First-principles data

| Compound | Space group | System | Method | Remark | Result |
|---|---|---|---|---|---|
| Au-Ag-Sn compound Au₆AgSn | P6̄m2 | neutral gold vacancy (site 2 of 2), supercell of 24 atoms | r2SCAN meta-GGA | doubtful | DOS within ~0.4 eV of E_F 0.272 states/eV per atom |
| W-Cr compound W₈Cr | I4/mmm | (100) facet, film thickness 9.4 Å | HISS | - | computed electronic band gap 0.0 eV |